| Formula | Case | Functional | Remark | Result |
|---|---|---|---|---|
| W(100) without adsorbates | one impact of a neutral 25 eV He atom, θ = 0° from the surface normal, impact parameter b = 1.87 Å (W, top layer) and 0.60 Å (W, depth 1.5 Å), T_slab = 0 K, depth = 0 at the topmost host atom, negative above | r2SCAN molecular dynamics | one trajectory, not a mean | kinetic energy of the slab (at 12 fs) 0.27 eV; kinetic energy of the slab (at 12.9 fs) 0.61 eV; kinetic energy of the slab (at 17.5 fs) 1.11 eV; kinetic energy of the slab (at 22.7 fs) 1.81 eV; kinetic energy of the slab (at 26.8 fs) 1.73 eV; kinetic energy of the slab (at 30.7 fs) 1.56 eV |
| bare Pt(111) | one impact of a neutral 6.8 eV Xe atom, incident at 30° from the normal, on a line that passes 1.53 Å from Pt at the top and 1.72 Å from Pt at the top, slab at 0 K, depths below the host's highest atom, negative above it | r2SCAN molecular dynamics | one trajectory, not a mean | kinetic energy of the slab (at 122.6 fs) 1.97 eV; kinetic energy of the slab (at 158.6 fs) 1.65 eV; kinetic energy of the slab (at 218.6 fs) 1.26 eV; kinetic energy of the slab (at 248.6 fs) 1.19 eV; kinetic energy of the slab (at 278.6 fs) 1.30 eV; kinetic energy of the slab (at 338.6 fs) 1.97 eV |